Calculated properties

| Formula | Space group | System | Functional | Remark | Result |
|---|---|---|---|---|---|
| tetragonal ordered Mg0.5Hg0.25Zn0.25Se | I-42m | (110) surface, Se-terminated, with 2 Mg beneath, from the bulk band edges | r2SCAN+rVV10 | - | ionization energy 6.0 eV |
| Aurivillius-phase strontium bismuth tantalate | Cmc21 | vanadium-for-tantalum substitution | r2SCAN with HSE06 band edges | further charges may be stable | emission width at 300 K (hole capture at charge -1) 0.65 eV |
| MgTiN2 | R-3m | N vacancy | r2SCAN with HSE06 band edges | further charges may be stable; By its imaginary polar vibration the perfect crystal would distort at 0 K, and these numbers are for the undistorted form | zero phonon line (hole capture at charge +2) 0.80 eV; relaxation energy (hole capture at charge +2) 0.46 eV; mean phonon energy (hole capture at charge +2) 60 meV; lower bound on the Huang Rhys factor (hole capture at charge +2) 7.8; classical barrier to nonradiative capture (hole capture at charge +2) 0.06 eV |
| orthorhombic dicalcium aluminate | Fmmm | fluorine-for-oxygen substitution (F_O), site 8f at 0.25 0.25 0.25 | HSE06 | - | transition level above valence band (+1/-1) 4.93 eV; transition level below conduction band (+1/-1) 0.23 eV |
| orthorhombic magnesium sulfate | Pnma | (100) surface, terminated by a half layer of Mg, with 3 O beneath | r2SCAN | - | filled surface states above valence top 0.25 eV; empty surface states below conduction bottom 0.31 eV; tensile surface stress averaged over directions -1.5 N/m |
| monoclinic barium carbide | C2/c | (10-1) surface, C-terminated, with Ba beneath | r2SCAN | - | theoretical gap at face 2.09 eV |
| NaLi3Ge2 | Pnma | (101) surface, ending in Li over Ge | r2SCAN | - | outer atoms move out from slab middle (Li) -0.20 Å |
| rhombohedral ZrTi2C2 | R-3m | (0001) surface, Ti-terminated, with C beneath | r2SCAN | - | tensile surface stress averaged over directions -1.0 N/m |
| orthorhombic BaSr2FeO5 | Immm | - | r2SCAN | - | net moment 0.0 μB/atom |
| BaGa2B2O7 | Cmcm | (100) surface, ending in half a plane of BaO over B, from the bulk band edges | r2SCAN | - | ionization energy 6.0 eV |
| trigonal ordered Cd0.5Zn0.5Se | P3m1 | chromium-for-zinc substitution (Cr_Zn) | r2SCAN+rVV10 with HSE06 band edges | - | transition level above valence band (+1/0) 0.53 eV; transition level below conduction band (+1/0) 1.23 eV |
| TiSi2-type RuAl2 | - | (010) surface, Al-terminated, with Ru beneath | r2SCAN | - | surface energy 2.6 J/m2 |